First-principles data

formula, space group, system, theory, remark, eQV_zz/h at the ¹⁷O nucleus [MHz], local spin population from Voronoi analysis [electrons]
baddeleyite-type hafnium oxide, -, "Cᵢ defect, charge +3, spin 1/2, about C1 symmetry, nucleus: O with 1 C at 1.39 Å and 3 Hf at 2.24 to 2.30 Å, 1.39 Å from the atom with the most spin", r2SCAN on HSE06 geometries, this charge is never the stable one, -7.54, 0.070
low quartz (silica), -, "S_O defect, charge +1, spin 1/2, about C1 symmetry, nucleus: O with 2 Si at 1.58 to 1.63 Å, 3.01 Å from the atom with the most spin", r2SCAN on HSE06 geometries, -, -5.06, 0.036
alpha-Al2O3, R-3c, "F on O's site next to interstitial H, charge +1, spin 1/2, about C1 symmetry, nucleus: O with 4 Al at 1.86 to 1.99 Å and 1 H at 1.99 Å, 1.99 Å from the atom with the most spin", r2SCAN on HSE06 geometries, this charge is never the stable one, 2.26, 0.072
wurtzite ZnO, P63mc, "Si on Zn's site next to a vacancy of Zn, charge +1, spin 1/2, about C1 symmetry, nucleus: O with 4 Zn at 1.96 to 1.99 Å, 3.01 Å from the atom with the most spin", r2SCAN on HSE06 geometries, -, -0.69, 0.045
InGaZnO4, P2/m, "Li on Zn's site next to a vacancy of O, Ga and Zn ordered in rows, charge 0, spin 1/2, on the O site with 3 In and 1 Zn at a mean 2.12 Å, about Cs symmetry, nucleus: O with 1 Zn at 2.03 Å and 3 In at 2.13 to 2.19 Å, 3.94 Å from the atom with the most spin", r2SCAN on HSE06 geometries, this charge is never the stable one, 1.38, 0.073